r2SCAN+rVV10 predicts that the reaction SiH4(g) → SiH3* + H* (dissociative adsorption) at the two atoms of one dimer (bare Si and bare Si) on clean strained-Si (001) surface (2×1, −3.0% in-plane strain) (lateral cell area of 2.22 nm²) has a zero-point correction to Ea from the adsorbed state of -0.02 eV, a zero-point energy correction to the transition-state energy relative to the separated reactants of 0.02 eV, a change in the pre-reaction adsorption energy on including ZPE of 0.04 eV and a change in zero-point energy from the separated reactants to the product of 0.06 eV.
scalar-relativistic ωB97M-V predicts that the isolated neutral Be–Ne diatomic system (lowest state found, referenced to the free atoms) (remark: not checked against measurements) has an interaction energy ΔE_int at 2 Å of 0.566 eV, an interaction energy ΔE_int at 2.2 Å of 0.350 eV, an interaction energy ΔE_int at 2.4 Å of 0.207 eV, an interaction energy ΔE_int at 2.6 Å of 0.117 eV, an interaction energy ΔE_int at 2.8 Å of 0.062 eV and an interaction energy ΔE_int at 3 Å of 0.029 eV.
ωB97X-D3(BJ) gives the homogeneous gas reaction in which AlCl3 and Si2H6 swap ligands to yield AlHCl2 and SiH3SiH2Cl a ΔS of reaction at 1 bar and 298 K of 22.9 J/(mol K) and a zero-point energy correction to the reaction enthalpy of -1.0 kJ/mol.
ωB97M-V//r2SCAN+rVV10 gives the reaction Hf* + 4 F* + Sn(acac)2(g) → HfF3(acac)(g) + SnF(acac)(g) at the added Hf atom (originally bonded to 6 F) on HfF4(100) with one added HfF4 unit (1.52 nm² cell) (remark: r2SCAN+rVV10 missed its lab check on which materials etch) an overall reaction energy per removed atom of 1.64 eV.
CCSD(T)//ωB97X-D3(BJ) gives gaseous SiMeI2 (name: diiodo(methyl)silicon) (remark: not checked against measurements) an IP_vert of 7.78 eV, an adiabatic ionisation potential (AIP) of 6.95 eV, an electron affinity (vertical) of 1.72 eV, an adiabatic electron affinity (EA_a) of 2.64 eV and an anion vertical electron detachment energy (VEDE) of 3.19 eV.
PBEsol predicts that the band of the O-H stretch of hydrogen-bonded OH bonded to Si (one mode per cell) at the reacting site after the step O-MoCl4* + H2O → O-MoCl3(OH)* + HCl (earlier: MoCl5 binds at O-H and loses Cl as HCl) on alpha-cristobalite SiO2 (101) surface carrying 4.9 × 10¹⁴ single silanols/cm² (A_cell = 1.6 nm²) (remark: not checked against measurements; the product may have lower forms) has an IIR per cell (E ⊥ surface) of 200 km/mol.
HSE06 predicts that the H_i defect in hafnon (hafnium silicate) (charge 0, spin 1/2, about C2 symmetry, nucleus: O with 1 Si at 1.64 Å and 2 Hf at 2.12 to 2.29 Å, 1.92 Å from the atom with the most spin, mean of 2 alike) (remark: this charge is never the stable one) has a l = 1 component of the spin population in the atom's PAW sphere of 0.094 electrons.
LAK + defect scattering theory predicts that off-center B on Pt's site in platinum silicide in Pnma (remark: not checked against measurements; the crystal distorts easily, so it may depend on the cell; a host atom left its site as it relaxed) has a Δρ0,avg/c in the dilute limit of 48.6 μΩ cm per at.%.
ωB97M-V//ωB97X-D3(BJ) gives gaseous SrCl2 (name: strontium dichloride) a chlorine 3p content of the orbital vacated by vertical electron removal of 97 % and a root-mean-square (RMS) radius of the orbital from which the electron is removed in vertical ionization of 2.7 Å.
PBEsol predicts that Ta on W's site at the 1/2⟨111⟩ screw dislocation in W in Im-3m (Burgers vector 1/2⟨111⟩, line along ⟨111⟩, one defect per 8.2 Å of line) has a shortest interatomic distance to Ta at the core of 2.74 Å, a Löwdin charge on Ta at the dislocation core of 0.07 e, a distance of the lowest-energy site from the dislocation core centre of 17.2 Å and a ΔV/V (Voronoi) of its most favorable site in the clean core of 0.1 %.
optB88-vdW//rev-vdW-DF2 gives incoming H atom adsorbed on Rh(111) with 7.6 H per nm² already on the surface (lateral cell area: 1.57 nm²) (remark: the same calculation in rev-vdW-DF2 missed its lab check on clean surfaces) a formation energy relative to H2(g) of -0.43 eV.
PBEsol gives the band of the Si-N stretch of NH bonded to Hf and Si (mixed with the motion of the slab's own bonds; one mode per cell) at the reacting site after the step N-H* + Hf(MeCp)2Me(OMe) → N-Hf(MeCp)2(OMe)* + CH4 on β-Si3N4(0001) with 6.0 NH2 and 6.0 NH per nm² (1.5 nm² cell) (remark: the product may have lower forms) an average bond length for the stretching mode of 1.731 Å.
r2SCAN+rVV10 predicts that a free-standing α-Al2O3(10-10) thin film (corundum, R-3c, 13 cation layers) (4.8 x 4.8 x 13.0 Å reference cell for hkl, uncovered surfaces) (remark: not checked against measurements) has a mean bond distance from surface O to its 2 nearest-neighbor cations of 1.76 Å, a mean net Bader charge of surface O coordinated to 2 metal atoms of -1.63 e, a mean bond distance from surface O to its 3 nearest-neighbor cations of 1.88 Å and a mean net Bader charge of surface O coordinated to 3 metal atoms of -1.66 e.
r2SCAN gives TiN in Fm-3m (in biaxial tension in (111), equal strains in the plane, free along its normal) (remark: past the first instability in r2SCAN) a strain energy Es at biaxial strain ε = 10% of 294.1 meV per atom, a strain energy Es at biaxial strain ε = 12% of 407.7 meV per atom, a strain energy Es at biaxial strain ε = 14% of 533.5 meV per atom, a strain energy Es at biaxial strain ε = 16% of 668.1 meV per atom, a strain energy Es at biaxial strain ε = 18% of 807.5 meV per atom and a strain energy Es at biaxial strain ε = 19% of 876.9 meV per atom.
r2SCAN+rVV10 predicts that single Ru atom on suspended single-layer 1H-WS2 with one V_S in the top face (as-landed position, atom supplied from below) (remark: this method missed its lab check) has a h above the central plane of the sheet of -2.71 Å.
optB88-vdW//r2SCAN+rVV10 gives the reaction RuO4 → RuO3* + O* at a full inhibitor layer of butanethiol (bound by BuSH → C4H9S* + ½ H2; 6.1 per nm²) on clean (111) facet of Cu (slab cell with a surface area of 1.48 nm²) (remark: not checked against measurements; from a constrained structure, not a true saddle; includes a rearrangement of the surface; the inhibitors move aside, over an unknown barrier; the top may be a constrained point on the way into the layer) a transition-state energy referenced to the reactants at infinite separation of 0.53 eV and a ΔETS, inhibited minus uninhibited surface, each at its best site of 2.43 eV.